Calculations on an As2 Rb3(110) slab (C2/c, monoclinic) (6.3-Å-thick slab) with DFT-HSE06 (remark: doubtful: it includes the strain energy of another functional's geometry) yield a surface energy of 0.09 J/m2.
Calculations on a S1 Sb1 U1(100) slab (P4/nmm, tetragonal) (6.0-Å-thick slab) with DFT (LDA) (remark: doubtful: it includes the strain energy of another functional's geometry) yield a surface energy of 1.03 J/m2.
With HSEsol, we obtain for a Rh6 Sc1 Zr5(010) slab (Cmmm, orthorhombic) (13.8-Å-thick slab) (remark: doubtful: it includes the strain energy of another functional's geometry) a surface energy of 1.60 J/m2.
With r2SCAN+SOC, we obtain for the (110) surface of LaYRuCu (F-43m) (12.2 Å film) (remark: doubtful: it includes the strain energy of another functional's geometry) a surface energy of 1.00 J/m2.
With DFT-PBEsol, we obtain for the (001) surface of TiWSi4 (C2/m) (14.1 Å film) a surface energy of 1.54 J/m2.
With SevenNet-0 (machine-learned potential), we obtain for an Ag3 Pt2(001) slab (P4_2/m, tetragonal) (8.0-Å-thick slab) a surface energy of 1.13 J/m2.
Calculations on a B1 Ni3(100) slab (Cmcm, orthorhombic) (5.4-Å-thick slab) with SevenNet-l3i5 (machine-learned potential) yield a surface energy of 2.90 J/m2.
Calculations on a Cr1 Hf1 N1(100) slab (P4/nmm, tetragonal) (6.2-Å-thick slab) with DFT-PBEsol yield a surface energy of 3.22 J/m2.
With DFT-r2SCAN, we obtain for the (10-10) surface of Mg4NiAu2 (R-3m) (6.4 Å film) a surface energy of 1.17 J/m2.
With DFT-PBEsol, we obtain for a Fe5 Ni1 Pt4(110) slab (Pmmm, orthorhombic) (8.6-Å-thick slab) a surface energy of 2.15 J/m2.
With PBEsol+D3, we obtain for the (100) surface of InAl4N5 (I-4) (14.2 Å film) (remark: doubtful: it includes the strain energy of another functional's geometry) a surface energy of 3.94 J/m2.
With PET-OMat-S (machine-learned potential), we obtain for a Co1 Fe1 Ni1(001) slab (Pnma, orthorhombic) (7.4-Å-thick slab) a surface energy of 2.40 J/m2.
Calculations on an As1 Ga2 In1 Sb2(010) slab (Cm, monoclinic) (8.6-Å-thick slab) with GAM (remark: doubtful: it includes the strain energy of another functional's geometry) yield a surface energy of 0.32 J/m2.
Calculations on a Cr2 W3(110) slab (P4/mmm, tetragonal) (8.6-Å-thick slab) with r2SCAN+rVV10 (remark: doubtful: it includes the strain energy of another functional's geometry) yield a surface energy of 3.85 J/m2.
Calculations on an In1 Se3 Sn1(001) slab (P-1, triclinic) (7.2-Å-thick slab) with PET-OMat-S (machine-learned potential) yield a surface energy of 0.12 J/m2.
With PBEsol+D3, we obtain for a Cd2 Se2 Te3 Zn3(010) slab (Cm, monoclinic) (8.6-Å-thick slab) (remark: doubtful: it includes the strain energy of another functional's geometry) a surface energy of 0.53 J/m2.
Calculations on a Sn5 Sr1 Te6(010) slab (C2/m, monoclinic) (20.2-Å-thick slab) with SG4 (remark: doubtful: it includes the strain energy of another functional's geometry) yield a surface energy of 0.40 J/m2.
With HISS, we obtain for a Ru5 Sc4 W1(110) slab (P4/mmm, tetragonal) (8.9-Å-thick slab) (remark: doubtful: it includes the strain energy of another functional's geometry) a surface energy of 2.36 J/m2.
With DFT-PBEsol, we obtain for the (100) surface of HfFe4Ge2 (P42/mnm) (6.9 Å film) a surface energy of 2.34 J/m2.
Calculations on a Bi1 In1 Mg1(010) slab (Pnma, orthorhombic) (10.0-Å-thick slab) with PET-OMat-S (machine-learned potential) yield a surface energy of 0.33 J/m2.
With DFT (LDA), we obtain for a F6 Sr1 Ti1(11-20) slab (R-3m, rhombohedral) (10.7-Å-thick slab) (remark: doubtful: it includes the strain energy of another functional's geometry) a surface energy of 0.37 J/m2.
With PET-OMat-S (machine-learned potential), we obtain for a C8 Cs1(10-10) slab (P6/mmm, hexagonal) (17.2-Å-thick slab) a surface energy of 2.31 J/m2.
Calculations on the (001) surface of FeZn2 (I41/amd) (5.4 Å film) with MACE-MPA-0 (machine-learned potential) yield a surface energy of 1.58 J/m2.
Calculations on a Ga3 In1 P3 Sb1(11-20) slab (P3m1, trigonal) (8.1-Å-thick slab) with DFT-HSE06 (remark: doubtful: it includes the strain energy of another functional's geometry) yield a surface energy of 0.49 J/m2.
With MACE-MPA-0 (machine-learned potential), we obtain for a Cd1 Eu1 Sn1(10-10) slab (P6_3mc, hexagonal) (4.2-Å-thick slab) a surface energy of 0.76 J/m2.
With DFT-PBEsol, we obtain for a Cu2 I3(010) slab (Cc, monoclinic) (18.4-Å-thick slab) a surface energy of 0.17 J/m2.
Calculations on a Cu4 Pd7 Ti1(10-10) slab (P-3m1, trigonal) (7.4-Å-thick slab) with EAM (force field) yield a surface energy of 1.53 J/m2.
Calculations on a C1 Hf1 N1 Zr1(11-20) slab (P3m1, trigonal) (8.0-Å-thick slab) with DFT-HSE06 (remark: doubtful: it includes the strain energy of another functional's geometry) yield a surface energy of 2.99 J/m2.
Calculations on a Mg1 Zn2 Zr1(110) slab (Fm-3m, cubic) (20.7-Å-thick slab) with DFT-HSE06 (remark: doubtful: it includes the strain energy of another functional's geometry) yield a surface energy of 1.22 J/m2.
With DFT-r2SCAN, we obtain for an As1 Ca1 Zn1(001) slab (C2/m, monoclinic) (12.7-Å-thick slab) a surface energy of 0.49 J/m2.
With DFT-r2SCAN, we obtain for an Au3 Ca1 Zn3(11-20) slab (P6_3/m, hexagonal) (8.3-Å-thick slab) a surface energy of 0.92 J/m2.
With r2SCAN+SOC, we obtain for the (11-20) surface of NiAs-type TiSe (P63/mmc) (10.1 Å film) (remark: doubtful: it includes the strain energy of another functional's geometry) a surface energy of 0.96 J/m2.